{"formula": "(0001) Ti3SnC2 MAX phase surface", "xc": "r²SCAN", "workfunction [eV]": 4.9}